Calculated properties

Task: estimate the r2SCAN+U+rVV10 result for KFeCl4 (Pm).
Answer: net magnetization 0.00 μB per atom

Task: estimate the r2SCANh result for Rb2MnCl5 (P4/mmm).
Answer: net magnetization 0.00 μB per atom

Q: What does r2SCAN+rVV10 give for orthorhombic Rb2Mn3Te4 (C222, #21)?
A: The net magnetization is 0.56 μB per atom.

Task: estimate the HSE06 result for monoclinic BaBi3O5Cl (Cm, #8).
Answer: net magnetization 0.00 μB per atom